First-principles data

Q: What does DFT-LDA give for Ti$_2$CrMo$_3$ (R-3m, rhombohedral)?
A: The atomic volume is 15.2 Å³/atom.